Simulation summary

W2Co2CuAl3 intermetallic [Pmmm, No. 47], +1.5% biaxial strain in the (100) plane by GGA-PBE -> density of states within about 0.2 eV of the Fermi level 0.826 states/eV per atom, energy relative to the unstrained cell 2.503 meV/atom, mean in-plane stress, positive in tension 1.889 GPa